DFT results

At the HSE06+D3 level, chalcopyrite ZnSiP2 (space group I-42d) shows a ΔE_f of -0.4 eV atom⁻¹. In the lab, it shows a formation enthalpy of -123.9 kJ/mol.
According to HSE06, Zn2AuBS4 (space group I-42m, No. 121) has a ΔE_f of -0.6 eV atom⁻¹.
According to r²SCAN, Mn5B6 (space group Cmmm) has a ΔE_f of -0.4 eV atom⁻¹.
At the r²SCAN level, niobium oxydibromide (NbOBr2) (space group Immm, No. 71) (no spin) shows a ΔE_f of -1.8 eV atom⁻¹.